DFT results

Calculations on an ultrathin sheet of monoclinic HfZrSe3Te (C2/m) (1 layer) with PET-OMat-S+D3(BJ) (machine-learned potential) yield a formation energy of -1.10 eV/atom. With DFT-HSE06, we obtain for a (101) slab of tetragonal FeSi2 (P4/mmm) (9.5 Å film) a calculated band gap of 0.00 eV. When bulk FeSi2 (β, Cmce) is measured, the band gap is 0.85 eV (direct).